Computed values

diffusion of Ru along the Cu(111)–TaN(0001) coincidence boundary, with Ta-terminated WC-type TaN, 4:3 coincidence cell, rotation angle 30°, TaN strained by -0.6% and -0.6% | RPBE (remark: the same calculation in r2SCAN missed its lab check; an idealized interface; may depend on the cell's width) | migration energy of the substitutional ruthenium–copper vacancy complex along [1̄01] 1.01 eV | migration energy of the substitutional ruthenium–copper vacancy complex along [12̄1] 1.01 eV
Ru diffusion along the Σ3 (111)[1-10] symmetric tilt grain boundary in fcc Cu | PBEsol (remark: the same calculation in r2SCAN missed its lab check) | migration energy of the substitutional ruthenium–copper vacancy complex along [11̄0] 1.23 eV | migration energy of the substitutional ruthenium–copper vacancy complex along [112̄] 1.23 eV